PBEsol gives a neutral Ga monovacancy (site 4 of 6) in Ga6Al2N7P (P3m1) (48 atoms/cell) a density of states within about 0.4 eV of the Fermi level of 0.135 states/eV per atom.

PBEsol gives a HfNbMn2(110) slab (Fm-3m) (film thickness 4.3 Å) a mean distance to the nearest neighbour of 2.474 Å, a distance between the film's outermost nuclei of 2.712 Å and a shortest distance between two atoms of 2.435 Å.

r2SCAN+D3(BJ) gives Br substituting for B in Pt2B (P63/mmc) (1 in 8) a density of states within about 0.4 eV of the Fermi level of 0.391 states/eV per atom.

LDA predicts that a Hf substitutional on Nb (14-fold site) in Nb3N (Pnma) (on 1 of 24 sublattice sites) (remark: doubtful: it includes the strain energy of another functional's geometry) has a substitution energy of -0.43 eV.

vdW-DF-C09 predicts that a Zn substitutional on Mg in Mg2Pt9Ag (P4/mmm) (on 1 of 4 sublattice sites) has a density of states within about 0.4 eV of the Fermi level of 0.790 states/eV per atom.

LDA gives a Cr substitutional on Mn in MnBi2S4 (I41/amd) (on 1 of 4 sublattice sites) a net spin moment of the cell of 1 μB and a largest spin moment on one atom of 4.348 μB.

r2SCAN predicts that Cl substituting for C in Ti2AlC MAX phase (P63/mmc) (1 in 8) has a substitution energy of 1.73 eV.

optB88-vdW gives a Bi substitutional on Pb (4-fold site) in Pb7F12Br2 (P-6) (on 1 of 14 sublattice sites) (remark: doubtful: the cell's symmetry or starting geometry may have kept it from a lower structure) a calculated widest gap near the Fermi level of 2.538 eV and a calculated gap between filled and empty levels of 0.000 eV.

HSE06 gives a neutral Ti monovacancy in TiW2 (I4/mmm) (27 atoms/cell) a density of states within about 0.4 eV of the Fermi level of 0.741 states/eV per atom.

HSE12 predicts that C substituting for O (6-fold site) in tetragonal SrHfO3 (I4/mcm) (1 in 18) has a calculated gap between filled and empty levels of 2.290 eV, a net spin moment of the cell of 2 μB and a largest spin moment on one atom of 1.159 μB.

PBEsol gives a LiMgCl2Br(100) slab (P21/m) (film thickness 12.5 Å) an ionization potential of 7.29 eV.

PBEsol gives the (010) surface of Cs3NaTe4 (Immm) (9.7 Å film) a surface energy of 0.32 J/m².

MACE-MPA-0 (machine-learned potential) predicts that the (100) surface of Pb5S3SeTe (Imm2) (4.3 Å film) has a surface energy of 0.15 J/m².

PBEsol predicts that a neutral Al vacancy (next to 4 Al, 4 Nb and 4 Ni) in NbMoNi2Al4 (P-4m2) (32-atom cell, from the pure elements) has a formation energy of 2.17 eV.

PBEsol predicts that TiRu4Si3 (Pmmm) has a shear modulus (Hill average) of 117.3 GPa, a Young's modulus (Hill average) of 307.0 GPa, a Poisson's ratio (Hill average) of 0.308, a longitudinal speed of sound in a polycrystal of 6.955 km/s, a transverse speed of sound in a polycrystal of 3.661 km/s and an elastic Debye temperature of 522.1 K.

r2SCAN gives the (100) surface of Ag2Sn3Se8 (C2/m) (12.5 Å film) a surface energy of -0.04 J/m².